Calculated properties

With r2SCAN meta-GGA, we obtain for Sr2InRuO6 in P21/c a modulus of elasticity in shear of 71 GPa and a Young modulus of 185 GPa.
Calculations on Zr2Ga in I4/mcm with r2SCAN meta-GGA yield a modulus of elasticity in shear of 58 GPa and a Young modulus of 149 GPa.
Calculations on CuNi3O6 in Cmmm with r2SCAN meta-GGA yield a modulus of elasticity in shear of 80 GPa and a Young modulus of 214 GPa.
With DFT-LDA, we obtain for full-Heusler Ni2ZrGa a modulus of elasticity in shear of 25 GPa and a Young modulus of 73 GPa.
With DFT (PBEsol), we obtain for Zr2TaC3 in I4/mmm a modulus of elasticity in shear of 200 GPa and a Young modulus of 481 GPa.
Calculations on Y2Al3Si4 in Cmce with r2SCAN meta-GGA yield a modulus of elasticity in shear of 51 GPa and a Young modulus of 129 GPa.
Calculations on Ca7MnZr8(BO3)16 in R-3 with r2SCAN meta-GGA yield a modulus of elasticity in shear of 59 GPa and a Young modulus of 153 GPa.
With r2SCAN meta-GGA, we obtain for cubic ZrMo2O8 in P213 a modulus of elasticity in shear of 30 GPa and a Young modulus of 82 GPa.
Calculations on MgBr2 in P-3m1 with r2SCAN+rVV10 yield a modulus of elasticity in shear of 12 GPa and a Young modulus of 31 GPa.
Calculations on ScHf5N4 in C2/m with DFT (PBEsol) yield a modulus of elasticity in shear of 113 GPa and a Young modulus of 285 GPa.
Calculations on GdPdIn in Pnma with r2SCAN meta-GGA yield a modulus of elasticity in shear of 26 GPa and a Young modulus of 72 GPa.
With r2SCAN meta-GGA, we obtain for full-Heusler Mn2VSi a modulus of elasticity in shear of 144 GPa and a Young modulus of 363 GPa.